When an H atom (neighbours Zn at 1.61 Å (which has 3 O), Zn at 1.66 Å (3 O); nearest O at 2.54 and 2.55 Å) at an O vacancy holding one H (charge 0; as H on metal; the missing O was bonded to 2 In and 2 Zn; nearest metals Zn at 1.8 Å, Zn at 2.1 Å, In at 2.5 Å, In at 2.8 Å and In at 3.1 Å) in amorphous In-Zn oxide (In:Zn = 2:1) is calculated with HSE06 on r²SCAN geometries (remark: a learned potential made the glass; it may ionize in a larger cell; this form is never the stable one in HSE06), the net s spin on the atom (in its PAW sphere) is 0.008 electrons.

When a Ga atom (neighbours O at 1.80, 1.90 and 1.98 Å; nearest metal In at 2.99 Å; 1.69 Å from the defect) with the most spin in its sphere at an O vacancy with one H 3.4 Å away (charge 0; as H on metal; the missing O was bonded to 3 In and 1 Zn; the metals nearest to the vacant site are Ga at 1.7 Å, In at 1.8 Å, In at 2.3 Å, Zn at 2.9 Å and In at 3.6 Å) in a-InGaZnO (In:Ga:Zn = 2:1:1) is calculated with r²SCAN (remark: a learned potential made the glass; this form is never the stable one in HSE06), the net s spin on the atom (in its PAW sphere) is 0.120 electrons, the net p spin on the atom (in its PAW sphere) is 0.106 electrons and the net d spin on the atom (in its PAW sphere) is 0.002 electrons.

We ran HSE06 on r²SCAN geometries on an O atom (neighbours Ga at 1.83 Å (which has 3 O), In at 2.13 Å (5 O), In at 2.13 Å (6 O); 2.98 Å from the defect) at an O vacancy with one H 3.9 Å away (charge 0; as H on metal; the missing O was bonded to 1 In and 2 Ga; the metals nearest to the vacant site are Ga at 1.4 Å, In at 2.2 Å, In at 2.5 Å, In at 2.6 Å and In at 3.6 Å) in amorphous In-Ga oxide (In:Ga = 3:1) (remark: a learned potential made the glass; this form is never the stable one in HSE06) and found that its net s spin on the atom (in its PAW sphere) is 0.005 electrons and its net p spin on the atom (in its PAW sphere) is 0.056 electrons.

We ran HSE06 on r²SCAN geometries on a Zn atom (neighbours O at 1.90, 1.95 and 2.05 Å; nearest metal Zn at 2.85 Å; 2.08 Å from the defect) with the most spin in its sphere at an O vacancy holding one H (charge 0; as H on metal; the missing O was bonded to 1 Ga and 2 Zn; nearest metals Ga at 1.7 Å, Zn at 2.0 Å, Zn at 2.1 Å, Ga at 2.9 Å and Zn at 3.3 Å) in a-Ga-Zn-O (cation ratio Ga:Zn = 1:1) (remark: a learned potential made the glass; it may ionize in a larger cell; this form is never the stable one in HSE06) and found that its net s spin on the atom (in its PAW sphere) is 0.118 electrons, its net p spin on the atom (in its PAW sphere) is 0.072 electrons and its net d spin on the atom (in its PAW sphere) is -0.004 electrons.